| Formula | Case | Theory | Remark | E(+1/0) − EV in terms of the 4H-SiC valence band edge [eV] | E(0/-2) − EV in terms of the 4H-SiC valence band edge [eV] |
|---|---|---|---|---|---|
| interstitial C near the interface of nitrided SiO2 on the polar faces of 4H-SiC | 1.2 Å into the amorphous SiO2 from interface 1, the Si face, (0001), of 4H-SiC against nitrided SiO2, bonded to 1 C + 1 H at charge +2, bonded to 1 C + 1 H + 2 Si at charge -2 | HISS | one site in one model; the defect moves or rebonds away from this site; the same calculation in HSE06 missed its lab check | 1.38 | 3.57 |